Simulation summary

r²SCAN run on a-InGaZnO4 obtained at a quenching rate of 3 K ps⁻¹, In atom (bonded to 5 O; 3.40 Å from the defect) at interstitial H (charge -1; as H on metal; nearest metals Zn at 1.6 Å, Ga at 2.0 Å, Zn at 2.2 Å, Zn at 2.8 Å and Ga at 2.9 Å) (remark: such values missed their lab check, which had only other elements; a learned potential made the glass; usually not the lowest form at this charge) finished: quadrupole coupling constant C_Q of ¹¹⁵In = -269 MHz, electric field gradient asymmetry parameter = 0.82